Computed values

V4S5 in C2/m by r²SCAN => net magnetization 0.00 μ_B/atom
Ru3IrTe8 in Pnma by r²SCAN => density ρ 8.95 g cm⁻³, ΔE vs. competing phases 7 meV atom⁻¹, atomisation energy per atom 4.06 eV/atom, total density of states (TDOS) at EF 0.09 per eV per atom
Ca2TeS in P63/mmc by r2SCAN+rVV10 => compression modulus 51 GPa
Rh3Pt2Ga2 in Ibam by r²SCAN => average volume per atom 14.6 Å³/atom
Cs2Cd3S4 in Ibam, neutral cadmium monovacancy (VCd) by r²SCAN => vacancy-induced Δμ_tot 0.00 Bohr magnetons
CaCdFeAlO5 in P212121 by r²SCAN => rigidity modulus 64 GPa, tensile modulus 169 GPa
NbTcO4 in Pbcn, (1 3 0) face by RPBE => RPBE molecular adsorption energy of H2 -0.22 eV
caesium tantalate in Pbcm by HSE06 => calculated E_gap 5.77 eV
X2-Y2SiO5 in C2/c by derived from a search for surface states (r2SCAN) (remark: may differ on a face or cut of like energy) => semilocal Eg(surface)/Eg(bulk) 87 %
ZrInB in P-3m1 by r²SCAN => net magnetization 0.00 μ_B/atom
Y3Ir in Pnma, elements: metals by r²SCAN => formation energy E_f of the most favorable swap defect between two different elements 4.41 eV
indium(II) selenide in C2/m by rev-vdW-DF2 => formation energy from the elements -0.45 eV/atom; vs expt.: InSe (rhombohedral, R3m): formation enthalpy = -118 kJ/mol (298 K)
Mg2PdTe2 in I-42d by r²SCAN => calculated E_gap 0.43 eV
BaLaGe2 in Pmmn by r²SCAN => average volume per atom 29.9 Å³/atom
OsIrZnAl2 in I4mm by r²SCAN => average volume per atom 13.5 Å³/atom
Si in P-3m1 by r²SCAN => formation energy from the elements 0.10 eV/atom
MnCo5Pt4 in P-1 by r²SCAN => net magnetization 1.51 μ_B/atom
GeNb2Mo4S12 in Pnnm by r²SCAN => net magnetization 0.00 μ_B/atom
spinel magnesium cobaltite by r2SCAN+U => net magnetization 0.00 μ_B/atom
Cs4K3Ge13 in P3m1 by r²SCAN => formation energy from the elements -0.10 eV/atom
Ti2Co2GeTe in I-42d by r²SCAN => average volume per atom 15.6 Å³/atom
Ba4SrGe3 in I4/mcm, (0 0 1) face by PBEsol => work function Φ 3.07 eV
molybdenum(IV) oxide in Pbcn by r2SCAN+U => calculated E_gap 0.00 eV
hexagonal Laves phase zirconium dialuminide by r²SCAN => net magnetization 0.00 μ_B/atom
rutile stannic oxide by r2SCAN for the defects, against the other code's G0W0 band edges => p-type doping limit above the G0W0 VBM 1.01 eV, n-type Fermi-level limit below the G₀W₀ conduction band edge -2.48 eV
V2WC3 in Immm by r²SCAN => net magnetization 0.00 μ_B/atom
GaAl5O9 in Cc by r²SCAN => density ρ 4.44 g cm⁻³, ΔE vs. competing phases 10 meV atom⁻¹, atomisation energy per atom 6.19 eV/atom
Sr5Ru3H16 in R3m by HSE06 => calculated band gap with SOC 2.47 eV
IrPt6Ge in Fm-3m by r²SCAN => rigidity modulus 74 GPa, tensile modulus 202 GPa
Cs5Y9CuAs3Se12 in P321 by r2SCAN+rVV10 => average volume per atom 30.2 Å³/atom
ZnBeO2 in Pna21 by r²SCAN => rigidity modulus 88 GPa, tensile modulus 228 GPa
ScMgHfGaB5 in P-3m1 by r²SCAN => calculated E_gap 0.00 eV